Computed values

When SrPb5Te6 [C2/m] (-3% biaxial strain in the (001) plane) is calculated with r2SCAN meta-GGA, the conduction-band effective mass is 0.16 m_e.
When C7H6N4Se [P-1] is calculated with rVV10 (remark: doubtful), the conduction-band effective mass is 4.87 m_e.
When TaLaO4 [Pbca] (+2.4% biaxial strain in the (001) plane) is calculated with r2SCAN meta-GGA, the conduction-band effective mass is 0.80 m_e.
When C13H10N4O5 [C2] (-1.5% biaxial strain in the (010) plane) is calculated with r2SCAN+D3(BJ)-ATM (remark: doubtful), the conduction-band effective mass is 3.52 m_e.
We ran vdW-DF2 on Nb2SrO6 [P-31m] (-0.8% biaxial strain in the (0001) plane) (remark: doubtful) and found that its conduction-band effective mass is 1.52 m_e.
We ran PBEsol+D3 on Ga4BP5 [R3m] and found that its conduction-band effective mass is 0.24 m_e.
We ran rSCAN on SnCaCl4 [C2/m] and found that its conduction-band effective mass is 0.87 m_e.
When Bi2Cu3KRb2 [R-3m] is calculated with PBEsol+D3(BJ), the conduction-band effective mass is 0.21 m_e.
We ran DFT (PBEsol) on CsPO2 [P3_121] and found that its conduction-band effective mass is 5.02 m_e.
We ran DFT (PBEsol) on Ag3Rb2CsAs2 [R-3m] (-1.5% biaxial strain in the (0001) plane) and found that its conduction-band effective mass is 0.25 m_e.
We ran AM05 on LuCsCl2Br2 [R3m] (at 2 GPa) (remark: doubtful) and found that its conduction-band effective mass is 1.48 m_e.
When PSF3 [Pmn2_1] (at 4 GPa) is calculated with rev-vdW-DF2, the conduction-band effective mass is 0.63 m_e.
We ran DFT (PBEsol) on Zn2Mg2CsAs3 [Pmmm] and found that its conduction-band effective mass is 0.13 m_e.
We ran vdW-DF-cx on ZrMo2O8 [C2/m] (+0.8% uniaxial strain along [001]) and found that its conduction-band effective mass is 0.97 m_e.
We ran DFT (PBEsol) on TiLaNO2 [I2_12_12_1] (+3% biaxial strain in the (001) plane) and found that its conduction-band effective mass is 0.93 m_e.
We ran rev-vdW-DF2 on α-WCl6 (+4.5% shear strain between [1-100] and [11-20]) (remark: doubtful) and found that its conduction-band effective mass is 1.01 m_e.
We ran r2SCAN meta-GGA on RaSnCl6 [R-3] and found that its conduction-band effective mass is 0.70 m_e.
When HfCrNaTe4 [Cm] is calculated with HSE06 hybrid DFT (remark: doubtful), the conduction-band effective mass is 0.45 m_e.
We ran r2SCAN meta-GGA on Al2In3B3P8 [P222] (-1% biaxial strain in the (010) plane) and found that its conduction-band effective mass is 0.58 m_e.
When SrB2PtO6 [R-3] is calculated with TASK, the conduction-band effective mass is 2.37 m_e.
When GaInS2Se [Cm] is calculated with HSE06 hybrid DFT, the conduction-band effective mass is 0.22 m_e.
When BeZn4Se5 [I-4] is calculated with HSE06 hybrid DFT, the conduction-band effective mass is 0.15 m_e.
When In2YAgI6 [R3] is calculated with r2SCAN meta-GGA, the conduction-band effective mass is 0.62 m_e.
We ran HSE06+D3 on Xe [Im-3m] and found that its conduction-band effective mass is 0.45 m_e.
When C3H3BrN2Se3 [P2_1/m] is calculated with DFT-LDA, the conduction-band effective mass is 1.64 m_e.
When Bi2SO5 [P1] (at 5 GPa) is calculated with DFT (PBEsol), the conduction-band effective mass is 0.51 m_e.
When Al4B2N4AsP [Cm] is calculated with DFT (PBEsol), the conduction-band effective mass is 0.31 m_e.
When InGaZnO4 [R3m] (+3% biaxial strain in the (11-20) plane) is calculated with r2SCAN meta-GGA, the conduction-band effective mass is 0.21 m_e. Experimentally, unstrained InGaZnO4 (amorphous) has an electron mass of 0.34 m_e.
We ran LDA (VWN) on CoZrLiSi [F-43m] (on the lattice of LiZrIrSi) (remark: doubtful) and found that its conduction-band effective mass is 3.40 m_e.
When Ni4ZrHf2As4 [I-42m] is calculated with r2SCAN meta-GGA (remark: doubtful), the conduction-band effective mass is 0.59 m_e.
We ran rSCAN on BrI [Cmcm] (-3% biaxial strain in the (001) plane) and found that its conduction-band effective mass is 0.85 m_e.
We ran r2SCAN meta-GGA on AlInZn3Se6 [R3] (+1.5% biaxial strain in the (0001) plane) and found that its conduction-band effective mass is 0.17 m_e.